Calculated properties

| Compound | Space group | Functional | Density of states within about 0.4 eV of the Fermi level [states/eV per atom] |
|---|---|---|---|
| NbRhP | Pnma | DFT-LDA | 0.629 |